Calculated properties

tin-doped InP (F-43m) with a dopant concentration of 3.1×10²⁰ atoms/cm³ (1.56% of the phosphorus replaced), ordered neutral dopants, r2SCAN+rVV10 lattice parameters of the pristine host, spin-orbit coupling neglected
functional: TASK on r2SCAN geometries
remark: not checked against measurements; its carriers are neither clearly free nor bound
shift of the conduction band edge on doping (aligned at the host's cores): 0.029 eV
spectral weight kept by the conduction band edge: 97 %
share of the conduction band edge on Sn: 0.3 %
spin splitting of the conduction band edge (minority minus majority): 0.006 eV

Zn2SnO4 (P4122):Al_Zn 12.5%, 3.1×10²¹ cm⁻³, ordered neutral dopants, site CN = 6 (O neighbors), undoped-host lattice (r2SCAN), w/o SOC
functional: HSE06 on r2SCAN geometries
remark: not checked against measurements
shift of the conduction band edge on doping (aligned at the host's cores): -0.430 eV
spectral weight kept by the conduction band edge: 99 %
share of the conduction band edge on Al: 2.1 %

cadmium-doped SiGe (F-43m) with a dopant concentration of 7.3×10²⁰ atoms/cm³ (3.12% of the germanium replaced), chemically ordered alloy, periodic neutral impurities, r2SCAN lattice of the undoped host, spin-orbit coupling neglected
functional: LAK on r2SCAN geometries
remark: not checked against measurements; its carriers are neither clearly free nor bound
shift of the conduction band edge on doping (aligned at the host's cores): 0.080 eV
spectral weight kept by the conduction band edge: 97 %
share of the conduction band edge on Cd: 1.0 %
spin splitting of the conduction band edge (minority minus majority): 0.012 eV

3C-SiC (F-43m) with Be on 3.12% of the C sites (1.5×10²¹ cm⁻³), periodic array of neutral dopants, at the undoped r2SCAN lattice, site symmetry -42m, no spin-orbit coupling
functional: HSE06 on r2SCAN geometries
remark: not checked against measurements; another form is close in energy, and other methods may prefer it
shift of the conduction band edge on doping (aligned at the host's cores): 0.101 eV
spectral weight kept by the conduction band edge: 96 %
share of the conduction band edge on Be: 1.8 %
spin splitting of the conduction band edge (minority minus majority): 0.045 eV